Calculated properties

- ZrTe4Se (Cmcm): r2SCAN+D4 net magnetic moment 0.00 μB/atom
- Mo2Al3B10 (P6/mmm): PBEsol net magnetic moment 0.00 μB/atom
- RhBe3 (P-3m1): r2SCAN net magnetic moment 0.00 μB/atom
- K2Ga6Ge (P6/m): PBE net magnetic moment 0.00 μB/atom
- monoclinic CuF2 (P21/c): r2SCAN+rVV10 net magnetic moment 0.00 μB/atom
- BaMg4Hg5 (P4/mmm): r2SCAN+rVV10 net magnetic moment 0.00 μB/atom
- Li2ZnGa (P63/mmc): r2SCAN+rVV10 net magnetic moment 0.00 μB/atom
- SBrCl3 (Pc): r2SCAN+rVV10 net magnetic moment 0.00 μB/atom
- BeHCl (P212121): r2SCAN net magnetic moment 0.00 μB/atom
- LiAlSi (P4/nmm): PBE net magnetic moment 0.00 μB/atom
- K2PtH4 (P42/mnm): r2SCAN+rVV10 net magnetic moment 0.00 μB/atom
- Nb2Pd5Te5 (C2): r2SCAN+rVV10 net magnetic moment 0.00 μB/atom
- K3Nb3O6(BO3)2 (P-62m): r2SCAN+rVV10 net magnetic moment 0.00 μB/atom
- LiYCu2Ga2 (Cmmm): r2SCAN net magnetic moment 0.00 μB/atom
- Ba4Ti3SnO12 (P63mc): r2SCAN+rVV10 net magnetic moment 0.00 μB/atom
- RbNaMg2F6 (R3): PBEsol net magnetic moment 0.00 μB/atom